crystal; space group; case; functional; remark; result
Co7NiSi16; Fm-3m, #225; neutral missing silicon atom, Wyckoff site 32f, x = 0.12, y = 0.12, z = 0.12, Si-rich chemical potential; DFT (r2SCAN); -; "unrelaxed E_form 2.61 eV; ΔM_net 0.0 Bohr magnetons"
Ga4As3N; P-43m; neutral Ga vacancy, Ga-rich; DFT (r2SCAN); -; unrelaxed E_form 3.67 eV
bismuth triborate; Pca21, #29; neutral missing oxygen atom, Wyckoff 4a, (x, y, z) = (0.21, 0.31, 0.54), O-rich chemical potentials; DFT (r2SCAN); -; "unrelaxed E_form 5.59 eV; ΔM_net 0.0 Bohr magnetons"
TlBa2YCu2O7; P4/mmm, #123; neutral missing oxygen atom, Wyckoff 1c, x = 0.5, y = 0.5, z = 0, oxygen-rich; DFT (r2SCAN); Another defect let the crystal relax to a form that is 11 meV per atom lower, so the crystal is unstable at 0 K, and these numbers are for the undistorted form; "unrelaxed E_form 2.72 eV; ΔM_net 0.0 Bohr magnetons"
tricobalt nitride; P6322, #182; neutral missing nitrogen atom, in the nitrogen-rich limit; DFT (r2SCAN); -; "unrelaxed E_form 0.17 eV; ΔM_net 3.6 Bohr magnetons"
CuGa3P2Se2; P-4m2, #115; neutral missing selenium atom, in the selenium-rich limit; DFT (r2SCAN); -; "unrelaxed E_form 3.85 eV; ΔM_net 0.0 Bohr magnetons"
YRhB4; Pbam, #55; neutral missing yttrium atom, in the yttrium-rich limit; DFT (r2SCAN); -; "unrelaxed E_form 4.99 eV; ΔM_net 0.0 Bohr magnetons"
CuMgF5; C2/c, #15; neutral missing fluorine atom, Wyckoff site 8f, x = 0.02, y = 0.31, z = 0.97, F-rich chemical potential; DFT (r2SCAN); -; "unrelaxed E_form 2.93 eV; ΔM_net 0.9 Bohr magnetons"